Simulation summary

Compound; Symmetry; System; Method; Remark; Substitution energy [eV]
C1 Hf2 Mg1; R3m, no. 160; Cl substituting for C, 1 out of 7; r2SCAN+SOC; doubtful: it includes the strain energy of another functional's geometry; 1.8
TiRh3; Pm-3m; Pb substituting for Ti, 1 in 8; HSE; -; 2.7
C2 P1 Ta4 Zn1; P-6m2, no. 187; Ga substituting for Zn, 1 out of 4; PET-OMat-S (machine-learned potential); -; -0.6
Al7 Ca1 Cu2 Y2; R-3m, no. 166; Ga substituting for Al (6-fold site), 1 out of 28; GGA-PBEsol; -; -0.1
Al1 As4 Ga6 Sb3; P1, no. 1; P substituting for As (site 2 of 4), 1 out of 8; SevenNet-0+D3(BJ) (machine-learned potential); -; -0.1
ordered GaP0.875As0.125; Fmm2, no. 42; In substituting for Ga (site 4 of 4), 1 out of 24; PET-MAD-S 1.6 (machine-learned potential); -; 0.4
KLi2LuSb2; P-3m1; Na substituting for Li, 1 in 18; optB88-vdW; doubtful: it includes the strain energy of another functional's geometry; 0.4
wurtzite CdTe; P6_3mc, no. 186; Sn substituting for Te, 1 out of 18; PET-OMat-S+D3(BJ) (machine-learned potential); -; 2.4
Y4GeBiSe2; P2/m; Pb substituting for Bi, 1 in 4; HSE; -; 0.8
ordered In0.4Ga0.6P0.6As0.4; Cm, no. 8; Mg substituting for Ga (site 2 of 3), 1 out of 9; HSE; doubtful; 0.5
beta-Ti3Au; -; Cr substituting for Ti, 1 out of 24; r2SCAN+rVV10; doubtful: it includes the strain energy of another functional's geometry; 0.4
ordered Hf0.5Ti0.5In0.5Al0.5; P4mm, no. 99; Zr substituting for Hf, 1 out of 8; HSE; -; -0.3
As2 Mg1 Zr2; P4/mbm, no. 127; W substituting for Zr, 1 out of 12; SevenNet-l3i5 (machine-learned potential); -; 2.6
Co1 Cu1 Sc1 Sn1; F-43m, no. 216; Au substituting for Cu, 1 out of 8; r²SCAN; -; 0.0
SrAu6Ga4; P-6m2; In substituting for Ga (9-fold site), 1 in 12; MACE-MPA-0 (machine-learned potential); -; 0.2
L12 Pt3Ag; Pm-3m, no. 221; Sn substituting for Ag, 1 out of 8; PET-OMat-S (machine-learned potential); -; -1.5
As1 Cu1 Li2 S4; I-42m, no. 121; Cd substituting for Li, 1 out of 8; vdW-DF3-opt1; doubtful: it includes the strain energy of another functional's geometry; 1.6
In1 Pt1 Rh2; I4/mmm, no. 139; Cd substituting for In, 1 out of 8; HSE; -; 1.0
Ba1 Bi1 La1 Ni1 O6; Cm, no. 8; P substituting for Bi, 1 out of 4; r2SCAN+rVV10; doubtful: the cells may be in different spin or electronic states, so their differences needn't come from the stated change; -5.1
Ga1 In2 N6 Sc3; P-3m1, no. 164; C substituting for N (next to 3 Ga and 3 In), 1 out of 18; r²SCAN; -; 3.2
C1 Ga2 N1 Ti4; P-3m1, no. 164; vanadium substituting for Ti (next to 3 C), 1 out of 16; r2SCAN+SOC; doubtful: it includes the strain energy of another functional's geometry; 0.5
ilmenite-type ZnGeO3; -; Nb substituting for Ge, 1 out of 8; mBEEF; doubtful: it includes the strain energy of another functional's geometry; -1.6
ordered PbS0.2Te0.8; C2/m, no. 12; Na substituting for Pb (next to 6 Te), 1 out of 15; HSE; -; -0.2
ordered Cd0.8Zn0.2Se0.4Te0.6; C2, no. 5; Sb substituting for Te (site 3 of 3), 1 out of 9; PET-OMat-S+D3(BJ) (machine-learned potential); -; 1.4
ordered Hf0.8Zr0.2S2; P-3m1, no. 164; Sn substituting for Hf (site 2 of 2), 1 out of 12; rVV10; -; 4.1
As2 Ni4 Sc1; P4_2/mnm, no. 136; Zr substituting for Sc, 1 out of 4; HSE; doubtful: it includes the strain energy of another functional's geometry; 0.1
BaSr2S3; Immm; O substituting for S (site 1 of 2), 1 in 15; SevenNet-0 (machine-learned potential); -; -0.4
ordered K0.5Na0.5MgBi; P4mm, no. 99; As substituting for Bi (site 1 of 2), 1 out of 8; AM05; -; -0.5
zinc-blende GaN; F-43m; Cd substituting for Ga, 1 in 16; HSE; doubtful: it includes the strain energy of another functional's geometry; 4.7
MgTi5Ni6; C2/m; Sc substituting for Ti (site 2 of 3), 1 in 10; PET-OMAD-S (machine-learned potential); -; -0.1
Pt2 Si3 Y3; Cmcm, no. 63; Al substituting for Si (9-fold site), 1 out of 18; r2SCAN+SOC; doubtful: it includes the strain energy of another functional's geometry; 0.9
Ag1 Cl6 Li2 Tl1; R3, no. 146; In substituting for Tl, 1 out of 4; OFR2; doubtful: it includes the strain energy of another functional's geometry; -1.8